Calculations on orthorhombic La$_2$IrO$_6$ (P2$_1$2$_1$2$_1$, no. 19) with r²SCAN yield a net moment of 0.00 μB/atom. Calculations on rhombohedral Th$_3$ZrO$_8$(10-17) surface (R-3m, no. 166) with r²SCAN yield a surface energy of 1.03 J/m2. With r²SCAN, we obtain for hexagonal LaZn$_3$N$_3$ (P6$_3$/mmc, no. 194) a volume of 13.3 Å³/atom. With HSE06, we obtain for monoclinic Mg$_3$W$_2$TeO$_{12}$ (P2/c, no. 13) a density of 6.40 g/cm³ and an energy above competing phases of -8 meV/atom. Calculations on orthorhombic La$_4$Sn$_2$NF(120) surface (Pmn2$_1$, no. 31) with r²SCAN (remark: on (120), with the saddle 0.32 eV below the gas) yield a barrier to splitting gaseous NH3 in r2SCAN of 0.00 eV. With HSE06, we obtain for tetragonal Ra$_3$Ba$_4$O$_2$(O$_2$)$_5$ (I4/mmm, no. 139) a volume of 18.3 Å³/atom. With r²SCAN+rVV10, we obtain for the (10-10) surface of K3Sc4Te8 (P63/mmc) a surface energy of 0.49 J/m2. With HSE06, we obtain for rhombohedral RbNa$_2$LiSc$_4$O$_8$ (R3m, no. 160) a calculated least direct gap of 4.89 eV, a calculated band gap with spin-orbit coupling of 4.19 eV, a density of 3.78 g/cm³ and an energy above competing phases of 30 meV/atom. Calculations on rhombohedral CaY$_8$Bi$_7$Te$_{24}$ (R3m, no. 160) with r²SCAN yield an energy of formation of -1.00 eV/atom. Calculations on trigonal Sc$_4$B$_2$N$_3$ (P-3m1, no. 164) with r²SCAN yield a density of 4.11 g/cm³, an energy above competing phases of 28 meV/atom, a cohesive energy of 6.49 eV/atom and a states at Fermi level of 0.13 per eV per atom. With r²SCAN, we obtain for CoNi3Pt2 (P2/m) a bulk modulus of 215 GPa. Calculations on orthorhombic Y$_2$Ge$_5$(112) surface (Pmmn, no. 59) (slab: large) with learned potential, on a structure that it relaxed and DFT didn't yield an adsorption energy of O by a learned potential, on a structure that it relaxed and DFT didn't of -1.06 eV. Calculations on monoclinic Tl$_2$TiO$_5$ (C2/c, no. 15) with HSE06 yield a calculated band gap of 2.32 eV. Calculations on CePa3C4 (P4/mmm) with r²SCAN+rVV10 yield an energy of formation of -0.48 eV/atom. Calculations on Cu27Pb2Sn24Sb4 (C2/m) with r²SCAN yield a density of 8.17 g/cm³, a cohesive energy of 3.45 eV/atom and a states at Fermi level of 0.35 per eV per atom. With r²SCAN, we obtain for hexagonal Hf$_2$TiW$_3$ (P6$_3$/mmc, no. 194) a volume of 18.1 Å³/atom. Calculations on orthorhombic Ni$_5$Be$_6$ (Immm, no. 71) with r²SCAN yield a net moment of 0.00 μB/atom. With r²SCANh, we obtain for triclinic LiIn$_7$V$_7$O$_{28}$(ClO$_4$) (P1, no. 1) a calculated band gap of 4.54 eV. Calculations on trigonal Cs$_7$CuSn$_8$I$_8$O$_{48}$ (P3, no. 143) with r²SCANh yield a net moment of 0.00 μB/atom. Calculations on tetragonal PdAg$_2$(001) surface (I4/mmm, no. 139) (slab: large) with r²SCAN yield an adsorption energy of O by r2SCAN of 1.95 eV, an adsorption energy of OH by r2SCAN of 0.31 eV and an adsorption energy of O less that of OH by r2SCAN of 1.64 eV. Calculations on In7As5Te3 (Cc) with HSE06 yield a calculated least direct gap of 0.34 eV and a calculated band gap with spin-orbit coupling of 0.26 eV. With r²SCAN, we obtain for triclinic La$_{12}$Cu$_{11}$AuO$_{36}$ (P-1, no. 2) a largest atomic moment of 0.72 μB, a magnetisation of 0.00 T and a size of the spin polarisation at Fermi level of 57 %. With r²SCAN+rVV10, we obtain for monoclinic Li$_3$Tl$_2$Cd$_6$InTe$_4$Se$_8$ (P2, no. 3) a density of 5.54 g/cm³, an energy above competing phases of 47 meV/atom and a cohesive energy of 2.84 eV/atom. With HSE06, we obtain for cubic Zn$_2$O(SeO$_3$) (P2$_1$3, no. 198) a calculated least direct gap of 4.94 eV.